tetragonal TlSe [I4/mcm] / GGA-PBE / net moment 0.00 μB per atom
CuNCl [P3m1] / r²SCAN+D3 / net moment 0.00 μB per atom
CrNi<sub>2</sub>LiO<sub>4</sub> [Imma] / r²SCAN+U / net moment 0.88 μB per atom
WCrMnO<sub>6</sub> [C2] / r²SCAN+U / net moment 0.00 μB per atom
CuPtZr [Pnma] / r²SCAN / net moment 0.00 μB per atom
CeCoSi [Pnma] / r²SCAN / net moment 0.27 μB per atom
HgIBr [C2/m] / r²SCAN+rVV10 / net moment 0.00 μB per atom
BiSr<sub>2</sub>Cs<sub>2</sub>As [P4mm] / r²SCAN+rVV10 / net moment 0.00 μB per atom
Sm(OH)F<sub>2</sub>·H<sub>2</sub>O [Amm2] / vdW-DF-cx (remark: 4f moments left out) / net moment 0.00 μB per atom
K<sub>4</sub>O<sub>4</sub>C [C2/m] / r²SCAN / net moment 0.00 μB per atom
Sn<sub>3</sub>Cs<sub>4</sub>Br<sub>12</sub> [R3m] / r²SCAN+rVV10 / net moment 0.00 μB per atom
NbHo<sub>3</sub>O<sub>7</sub> [Cm] / GGA-PBE (remark: 4f moments left out) / net moment 0.00 μB per atom
WNiCsCl<sub>6</sub> [P3m1] / r²SCAN+U+rVV10 (remark: the magnetic order is undecided) / net moment 0.00 μB per atom
V<sub>3</sub>MnO<sub>6</sub> [P1] / r²SCAN+U / net moment 0.00 μB per atom
Al<sub>3</sub>AuAg<sub>2</sub>Gd<sub>3</sub> [P-62m] / r²SCAN / net moment 2.55 μB per atom
SbOF [Pnma] / GGA-PBE / net moment 0.00 μB per atom
VUN<sub>2</sub> [Pnma] / r²SCAN (remark: the magnetic order is undecided) / net moment 0.28 μB per atom
Sn<sub>3</sub>Pt<sub>2</sub>RhSc<sub>3</sub> [P-62m] / GGA-PBE / net moment 0.00 μB per atom
Cs5Al2F11 [P4mm] / r²SCAN / net moment 0.00 μB per atom
RbGeH3 [P21/m] / r²SCAN+rVV10 / net moment 0.00 μB per atom
Na<sub>2</sub>Cs<sub>6</sub>Te [Fm-3m] / GGA-PBE / net moment 0.00 μB per atom
Y<sub>2</sub>O<sub>2</sub>Te [I4/mmm] / r²SCAN / net moment 0.00 μB per atom
RhAu<sub>2</sub>ZnO<sub>4</sub> [P2/m] / r²SCAN / net moment 0.00 μB per atom
Lu3ScPt5 [P-62m] / GGA-PBE / net moment 0.00 μB per atom